Computed values

Task: estimate the DFT (r2SCAN) result for CrAl5 (R-3c).
Answer: fractional change in magnetic moment per fractional change in volume 5.88 and bulk modulus of elasticity 78.0 GPa

Task: estimate the DFT (r2SCAN) result for V4FeGaC2 (P-6m2).
Answer: fractional change in magnetic moment per fractional change in volume 1.72 and bulk modulus of elasticity 183 GPa

Task: estimate the DFT (r2SCAN) result for Pd4Pt2Ag (R-3m).
Answer: fractional change in magnetic moment per fractional change in volume 5.62 and bulk modulus of elasticity 189 GPa

Task: estimate the DFT (r2SCAN) result for CuCoSe4 (P21/c).
Answer: fractional change in magnetic moment per fractional change in volume 3.91 and bulk modulus of elasticity 82.0 GPa